DFT results

Crystal, Space group, System, Theory, Result
MnSe, "P4/nmm, No. 129", "In_Mn, site fraction 1/16", rVV10, energy of substitution 1.40 eV
PdNi3GeSi3, "R3, No. 146", "Zn_Pd, site fraction 1/4", r²SCAN+rVV10, energy of substitution 2.12 eV
Ag2HfCl6, "P-31m, No. 162", "two-dimensional (2D) nanosheet, 1-layer", r²SCAN+rVV10, EA 4.07 eV
Cd2ZnSSe2, "P3m1, No. 156", "(11-20)-oriented surface, 10.3 Å thin film", optPBE-vdW, calculated lowest direct bandgap 1.432 eV
Ca6AuSb2, -, "(10-10)-oriented film, ~14 Å thick, indexed on the ordered crystal's axes, outermost Ca replaced by Sr", DFT-PBEsol, mean NN distance 3.105 Å; thickness between the outermost atoms 12.94 Å; shortest interatomic distance between a substituted site and the remainder of the film 3.163 Å
HfTi4MoN6, C2/m, "(100) surface, 13.6 Å film", HSE03, calculated E_gap 0.00 eV
CoNiCuSi, "F-43m, No. 216", -, DFT-HSE06, density of electronic states g(E) within roughly 0.4 eV on either side of the Fermi level 0.311 states/eV per atom; spin polarization ratio near the Fermi energy -18.33 %
CaIrAl4Si2, "P4/mmm, No. 123", -, r²SCAN+SOC, density of electronic states g(E) within roughly 0.4 eV on either side of the Fermi level 0.198 states/eV per atom